At the one-shot HSE06 on r²SCAN+rVV10 orbitals and geometries level, an unsupported 5-cation-layer (101) slab cleaved from ferroelectric o-HfO2 (Pca21) (polar along c, both faces bare) (remark: not checked against measurements) shows a relative energy of the parent bulk polymorph, referenced to bulk monoclinic P21/c of 71.9 meV per cation. According to CCSD(T)//ωB97X-D3(BJ), the gas-phase electron-impact dissociative ionization e + Hf(O)H → HfH⁺ + O + 2e (remark: not checked against measurements) has a thermodynamic threshold (T = 0 K) of 14.58 eV. According to r²SCAN+rVV10, single Cd atom on freestanding 1H-phase WSe2 monolayer with two Se vacancies on opposite faces at nearest sites (transition state for permeation through the layer) has an out-of-plane distance from the centre plane of the sheet of 0.00 Å, an atoms-in-molecules (AIM) charge on Cd of 0.05 e, a local magnetic moment on the Cd atom from Hirshfeld partitioning of 0.00 μB, a total spin magnetic moment of 0 μB, a r_min(Cd–W) of 2.57 Å and an energy penalty for distorting the sheet of 4.36 eV. According to HSE06 hybrid DFT, a Ga monovacancy in GaP (ground-state configuration in each charge state) (remark: not checked against measurements) has an E(-1/-2) - E_VBM of 0.84 eV, a pressure coefficient of the (-1/-2) charge transition level with respect to the valence band edge of -14 meV/GPa and a d(EC − ET)/dp, -1/-2 level of -6 meV/GPa.